At the r2SCAN+rVV10 with HSE06 band edges level, Tl(0001)/Sn-terminated SrSnO₃(010) (orthorhombic perovskite structure) shows a barrier height Φ_Bn of 0.69 eV.
According to r2SCAN with HSE06 band edges, BaSi₆ in contact with GaN(10-10) (remark: this method failed its lab check) has a barrier height Φ_Bn of 0.53 eV and a barrier height Φ_Bp of 2.63 eV.
According to r2SCAN with hybrid band edges, a-B₀.₅La₀.₅O₀.₉₁N₀.₃₉ on a GaN substrate (remark: a learned potential made the glass; this method failed a lab check: barrier for electrons) has a conduction-band offset ΔE_c (B₀.₅La₀.₅O₀.₉₁N₀.₃₉ minus GaN) of 1.954 eV.
According to r2SCAN with HSE06 band edges, Ti₃Cu₄ in contact with InP(100) (remark: this method failed its lab check) has a barrier height Φ_Bn of 0.09 eV and a barrier height Φ_Bp of 1.25 eV.
At the r2SCAN with HSE06 band edges level, RhIn in contact with GaAs(100) (remark: this method failed its lab check) shows a barrier height Φ_Bn of 0.60 eV and a barrier height Φ_Bp of 0.62 eV.
At the r2SCAN+rVV10 with HSE06 band edges level, Sb(0001) on Li2CO3(001) (zabuyelite structure) shows a barrier height Φ_Bn of 3.94 eV.
According to r2SCAN+rVV10 with HSE06 band edges, Au(111)/BaO-terminated BaZrO₃(001) (cubic perovskite structure) has a barrier height Φ_Bn of 3.13 eV.
According to r2SCAN+rVV10 with HSE06 band edges, tetragonal PbTiO₃(100) covered by RuO₂(110) (remark: this method failed a lab check: a barrier's change between two metals on one substrate) has a barrier height Φ_Bn of 1.58 eV and a barrier height Φ_Bp of 1.28 eV.